* Mg$_3$Y$_3$PtCuAl [P3], neutral Y$_{\mathrm{i}}$ center, 27-atom cell, from the pure elements: DFT-PBEsol E$_f$ 2.93 eV
* Ge$_{11}$Si [P31m], neutral Li$_{\mathrm{i}}$ center, 72-atom cell, Ge-rich: AM05 (remark: doubtful: it includes the strain energy of another functional's geometry) E$_f$ 0.05 eV
* YSb4Te7 [P-3m1], neutral H interstitial, 36-atom cell, from the pure elements: optB88-vdW (remark: doubtful: it includes the strain energy of another functional's geometry) E$_f$ 0.24 eV
* HNiOF [R3m], neutral H vacancy, 28-atom cell, from the pure elements: DFT-r2SCAN E$_f$ 2.27 eV
* strontium tantalum oxide Sr$_2$Ta$_5$O$_9$ [P4/mmm], neutral Ar$_{\mathrm{i}}$ center, 32-atom cell, from the pure elements: SevenNet-l3i5 (machine-learned potential) E$_f$ 1.79 eV
* Ba2AgIn7 [P-4m2], neutral In vacancy (site 1 of 5), 30-atom cell, from the pure elements: rev-vdW-DF2 (remark: doubtful: it includes the strain energy of another functional's geometry) E$_f$ 0.46 eV
* ordered Ba$_{0.375}$Sr$_{0.625}$TiO$_3$ [P4/mmm], neutral Ti$_{\mathrm{Sr}}$ center (site 2 of 4), 40-atom cell, from the pure elements: DFT-PBEsol (remark: doubtful: the cell's symmetry or starting geometry may have kept it from a lower structure) E$_f$ 4.65 eV
* intermetallic CrIr$_2$Zn [P4/mmm], neutral V$_{\mathrm{Cr}}$ center, 32-atom cell, from the pure elements: DFT-HSE06 (remark: doubtful: it includes the strain energy of another functional's geometry) E$_f$ 1.98 eV
* lithium mercury aluminum selenide LiHg$_2$AlSe$_4$ [I$\bar{4}$], neutral Hg$_{\mathrm{Li}}$ center, 40-atom cell, from the pure elements: r2SCAN+SOC (remark: doubtful: it includes the strain energy of another functional's geometry) E$_f$ 2.94 eV
* hexagonal cesium cadmium bromide, neutral V$_{\mathrm{Cd}}$ center, 30-atom cell, from the pure elements: DFT-HSE06 (remark: doubtful: it includes the strain energy of another functional's geometry) E$_f$ 5.49 eV
* intermetallic NbCuIn$_2$ [P4/mmm], neutral V$_{\mathrm{Nb}}$ center, 32-atom cell, from the pure elements: PET-MAD-S 1.6 (machine-learned potential) E$_f$ 0.13 eV
* CaPt3B [Pm], neutral B interstitial, 30-atom cell, from the pure elements: DFT (LDA) (remark: doubtful: it includes the strain energy of another functional's geometry) E$_f$ 0.09 eV
* intermetallic YHf$_2$Rh$_3$ [P4/mmm], neutral V$_{\mathrm{Rh}}$ center (13-fold site), 24-atom cell, from the pure elements: DFT-r2SCAN E$_f$ 2.48 eV
* ordered Hg$_{0.5}$Zn$_{0.5}$Se$_{0.75}$Te$_{0.25}$ [R3m], neutral V$_{\mathrm{Zn}}$ center (site 2 of 2), 32-atom cell, from the pure elements: DFT-r2SCAN (remark: doubtful) E$_f$ 2.38 eV
* intermetallic SrPt$_2$ZnIn [I$\bar{4}$m2], neutral Pt$_{\mathrm{In}}$ center, 25-atom cell, from the pure elements: DFT-PBEsol E$_f$ 0.72 eV
* Ta$_2$Nb$_4$C$_3$N$_3$ [P$\bar{3}$m1], neutral C$_{\mathrm{i}}$ center, 48-atom cell, from the pure elements: SG4 (remark: doubtful: it includes the strain energy of another functional's geometry) E$_f$ 4.05 eV
* Zr$_3$Pd$_4$Ge$_2$Si$_2$ [C2/m], neutral Pd$_{\mathrm{Ge}}$ center, 33-atom cell, from the pure elements: DFT-r2SCAN E$_f$ 1.19 eV
* ordered Ta$_{0.5}$Nb$_{0.5}$P [Pc], neutral V$_{\mathrm{Nb}}$ center (site 2 of 2), 32-atom cell, from the pure elements: MACE-MPA-0 (machine-learned potential) E$_f$ 3.08 eV
* lanthanum palladium indium silicide La$_2$Pd$_3$InSi$_4$ [P$\bar{4}$m2], neutral In$_{\mathrm{Si}}$ center (site 2 of 3), 30-atom cell, from the pure elements: r2SCAN+SOC (remark: doubtful: it includes the strain energy of another functional's geometry) E$_f$ 0.58 eV
* zirconium diselenide [P6$_3$/mmc], neutral V$_{\mathrm{Zr}}$ center (site 2 of 2), 36-atom cell, Se-rich: MS-PBEl (remark: doubtful: it includes the strain energy of another functional's geometry) E$_f$ 0.68 eV
* ordered In$_{0.5}$Ga$_{0.5}$P$_{0.25}$Sb$_{0.75}$ [Cm], neutral V$_{\mathrm{In}}$ center (site 3 of 4), 48-atom cell, from the pure elements: DFT (LDA) (remark: doubtful: it includes the strain energy of another functional's geometry) E$_f$ 1.80 eV
* intermetallic TaW$_5$Mo$_4$ [P4/mmm], neutral Mo$_{\mathrm{W}}$ center (site 3 of 3), 40-atom cell, from the pure elements: TM (remark: doubtful: it includes the strain energy of another functional's geometry) E$_f$ 0.03 eV
* calcium scandium platinum silicide Ca$_2$ScPt$_4$Si$_3$ [C222], neutral V$_{\mathrm{Si}}$ center (5-fold site), 30-atom cell, from the pure elements: DFT-HSE06 (remark: doubtful: it includes the strain energy of another functional's geometry) E$_f$ 1.91 eV
* In5GaPSb5 [Cm], neutral Sb vacancy (site 2 of 5), 36-atom cell, from the pure elements: MS1 (remark: doubtful: it includes the strain energy of another functional's geometry) E$_f$ 2.03 eV
* ZrRh6Ge4 [P-6m2], neutral Zr-on-Ge antisite (9-fold site), 33-atom cell, from the pure elements: DFT-PBEsol E$_f$ 1.10 eV
* Hf3Pt2S3Se7 [P3m1], neutral Hf vacancy (site 1 of 3), 45-atom cell, from the pure elements: rev-vdW-DF2 E$_f$ 6.57 eV
* InAl5P2Sb4 [P1], neutral P vacancy (next to 3 Al and 1 In), 36-atom cell, from the pure elements: DFT-r2SCAN (remark: doubtful) E$_f$ 3.23 eV
* intermetallic Y$_2$Rh$_3$PdIn$_2$ [P3m1], neutral Pd$_{\mathrm{i}}$ center, 32-atom cell, from the pure elements: DFT-HSE06 (remark: doubtful: it includes the strain energy of another functional's geometry) E$_f$ -1.09 eV
* ordered Ta$_{1.5}$Nb$_{0.5}$VC$_3$ [P4mm], neutral Vac$_{\mathrm{C}}$ center (next to 1 Nb and 5 Ta), 48-atom cell, from the pure elements: DFT (LDA) (remark: doubtful: it includes the strain energy of another functional's geometry) E$_f$ 0.75 eV
* Hf$_2$TaS$_5$Te [P3m1], neutral V$_{\mathrm{S}}$ center (site 4 of 5), 36-atom cell, from the pure elements: PET-OMat-S (machine-learned potential) (remark: doubtful: it includes the strain energy of another functional's geometry) E$_f$ 3.55 eV
* monoclinic Ca2MnWO6 [#14], neutral W(Mn), 40 atoms per supercell, pure elements as reference: DFT-HSE06 (remark: not the ground state; doubtful: it includes the strain energy of another functional's geometry) E$_f$ 3.29 eV
* Hf$_3$Rh$_2$NiInAl$_2$ [Cm], neutral Al$_{\mathrm{Rh}}$ center, 27-atom cell, from the pure elements: DFT-HSE06 (remark: doubtful: it includes the strain energy of another functional's geometry) E$_f$ 1.85 eV